Computed values

| Formula | System | Functional | Remark | ΔE_f per adsorbate at θ = 4.1 nm⁻² (ref. CH4(g), H2O(g), H2(g)) [eV] |
|---|---|---|---|---|
| acac* on Al-terminated Ni2Al3(10-11) | 1.21 nm² cell, acac: acetylacetonate | r²SCAN+rVV10//rev-vdW-DF2 | not checked against measurements; a forced packing, past saturation | 3.73 |